Formula, Symmetry, System, Functional, Remark, Result
α-Al₂O₃, -, "O-site N paired with Al-site Y (N_{O}–Y_{Al}), most favourable atomic arrangement for each defect charge", r2SCAN, the pair may not be bound; not checked against measurements, "relaxation volume ΔV_rel of the -1 charge state, Fermi energy at the valence band edge 16.6 Å^3; ΔV_rel (q = -1, E_F = E_C) 8.6 Å^3; strain derivative of the defect formation energy, dE_f/dε, for biaxial tension in the (001) plane, q = -1, E_F at the VBM -605 meV/%; lowest slope of formation energy vs. tensile strain among defect orientations, uniaxial stress along [100], charge -1, Fermi level at the valence band maximum -221 meV/%; upper limit over orientations of the formation energy vs. tensile strain slope, uniaxial stress along [100], charge -1, Fermi energy at the valence band edge -204 meV/%"
"Br-adsorbed Si(111) (θ = 7.8 Br/nm², clean starting surface: 2×2 with adatoms and rest atoms)", -, "removal of one surface atom as SiBr2(g), cell area 1.53 nm²", r²SCAN+rVV10, "not checked against measurements; a rebuilt layer, which a real surface needn't reach; an upper bound", "ΔE_rem (minimum over sites found, any ligands supplied by the surface) 3.95 eV"
"rearranged form of bare monoclinic HfO2(001), then modified (O replaced by 2 Cl: 2.8 per nm²)", -, "recoil ejection of HfCl from the surface, kick along the outward normal to the group HfCl as a whole, which has 3 Hf-O and 1 Hf-Cl bonds to the surface and whose Hf lies 2.27 Å below the highest atom, 1.06 nm² cell at 0 K, one trajectory after a recoil of 12.06 eV, the departing fragment being the kicked atoms with any ligands that hung on them, less any that have broken away", r²SCAN molecular dynamics, "may be off, as the trajectory didn't conserve energy well", "restoring force acting on the outgoing fragment, t = 16.26 fs 5.47 eV/Å; restoring force acting on the outgoing fragment, t = 33.76 fs 7.19 eV/Å; restoring force acting on the outgoing fragment, t = 57.76 fs 5.41 eV/Å; restoring force acting on the outgoing fragment, t = 88.69 fs 3.53 eV/Å; restoring force acting on the outgoing fragment, t = 136.01 fs -1.48 eV/Å; restoring force acting on the outgoing fragment, t = 178.01 fs 2.39 eV/Å"
gaseous CH3CF3, -, "name: 1,1,1-trifluoroethane", binary-encounter-Bethe (BEB) theory on G0W0 levels//ωB97X-D3(BJ), not checked against measurements, total electron impact ionisation cross-section at 200 eV 6.92 Å²; total electron impact ionisation cross-section at 500 eV 4.50 Å²; total electron impact ionisation cross-section at 1000 eV 2.85 Å²
interstitial H near the interface of Si₃N₄ with GaN of either polarity, -, "2.3 Å from interface 1 on the GaN side, Ga-polar GaN(0001)/Si₃N₄, bound to 1 N in the +1 charge state and 2 Ga in the -1 state", HSE06, one site in one model; shallow levels aren't counted, stable charge state at the VBM of GaN 1 e; charge state with the lowest formation energy for E_F at the CBM of GaN -1 e
bare Rh(111), -, "ordered monolayer of the alcohol C12H26O (R-OH → RO* + ½ H2, R = dodecyl), 4.02 molecules per nm², 1 per cell", optB88-vdW on rev-vdW-DF2 geometries, not checked against measurements, grafting energy per molecule from the vapour onto the ungrafted surface (favourable when negative) -1.73 eV
dissociation of adsorbed BH₂OC(CH₃)(CHC(CH₃)(O)) into adsorbed BHOC(CH₃)(CHC(CH₃)(O)) and an adsorbed H atom on the (101̄5) surface of Ru, -, -, r²SCAN+rVV10//rev-vdW-DF2, "the same calculation in rev-vdW-DF2 missed its lab check; a lower, chelated state may have been missed", activation barrier relative to the adsorbed reactant 0.08 eV
ordered Ga₀.₅Al₀.₅Sb, P4̄m2, "Sb-site Ge (Ge_{Sb}), chemically ordered alloy", HSE06, not checked against measurements, upper limit of the stable charge-state range 0.00 e; lowest stable charge state -1 e
amorphous In-Ga oxide (In:Ga = 1:1), -, "In atom (neighbours O at 2.06, 2.08, 2.15, 2.24, 2.40 and 2.56 Å; nearest metal Ga at 3.06 Å; 5.25 Å from the defect) at an O vacancy holding one H (charge 0; as H on metal; the missing O was bonded to 3 In and 1 Ga; nearest metals Ga at 2.1 Å, In at 2.5 Å, In at 2.7 Å, In at 3.2 Å and In at 3.2 Å)", LAK on r²SCAN geometries, not checked against measurements; a learned potential made the glass; the isotropic part lacks core polarization; this form is never the stable one in HSE06, a_iso(¹¹⁵In) 23.3 MHz; ¹¹⁵In A-tensor principal value (smallest by absolute value) 19.6 MHz; principal hyperfine parameter A_ii of ¹¹⁵In (second largest in magnitude) 20.1 MHz; strongest principal hyperfine coupling to the indium-115 nucleus 30.2 MHz
non-crystalline InGaZnO₄ with 6.9 surface OH per nm², -, "reaction O-H* + O-WCl4* → (O)2WCl3* + HCl (later ligand exchange; following O-H* + WCl5 → O-WCl4* + HCl; the grafted W is bonded to one O and one OH of the surface), surface supercell of 1.16 nm²", RPBE//r²SCAN+rVV10, "r2SCAN+rVV10 missed its lab check on barriers; charge probably enters the slab's conduction band, so it's sensitive to the k-mesh and method; may be largely strain; one patch of a glass that a learned potential made; other bonds change too; the reference surface relaxed to a lower form; the saddle covers only part of the step; the starting fragment isn't quite the equation's", "overall activation energy, largest rise from any state to a later one, with desorption included 0.28 eV"
a shorted capacitor of wurtzite Al0.67Sc0.33N (0001) between Ti-ended TiN(111) electrodes, -, "8 cation planes thick, ordered alloy with zigzag chains of the rarer cation, rock-salt TiN strained to fit the film, single domain, with Mg in place of all the outermost cations at its top interface, polarized away from the top interface, planes counted from the interface that the polarization points away from", r²SCAN+rVV10, not checked against measurements; the electrode is strained by up to 5.6%, cation–anion polar displacement along the film normal in cation plane 1 1.02 Å; cation–anion polar displacement along the film normal in cation plane 2 0.53 Å; cation–anion polar displacement along the film normal in cation plane 3 0.51 Å; cation–anion polar displacement along the film normal in cation plane 4 0.51 Å; cation–anion polar displacement along the film normal in cation plane 5 0.51 Å; cation–anion polar displacement along the film normal in cation plane 6 0.51 Å
V2AlC, P63/mmc, "Y migration by the vacancy mechanism, on Al's site, paired with a vacancy of Al", optB86b-vdW on r²SCAN geometries, the same calculation in r2SCAN missed its lab check; an upper bound; diffusion in real samples may be far faster, "diffusion activation energy at the equilibrium vacancy concentration, bulk Al reference 3.34 eV"